First-principles data

| formula | space group | case | functional | remark | unstable SFE with both in-plane and out-of-plane relaxation [mJ/m²] |
|---|---|---|---|---|---|
| AlTi2N | P63/mmc | shear displacement of 1/3[11-20] across the (0001) slip plane, interplanar spacing 2.24 Å at the slip plane | PBEsol on r²SCAN geometries | not checked against measurements | 899 |